Simulation summary

| formula | system | theory | remark | core-level O 1s binding-energy shift (relative to its element's mean in the defect-free film) [eV] |
|---|---|---|---|---|
| amorphous InGaZnO4 (cooled at 270 K/ps) | O atom (neighbours Ga at 1.84 Å (which has 4 O), Ga at 1.95 Å (5 O), In at 2.13 Å (5 O)), defect-free, quenched sample 3 | HSE06 ΔSCF on r²SCAN geometries | not checked against measurements; a learned potential made the glass | 0.29 |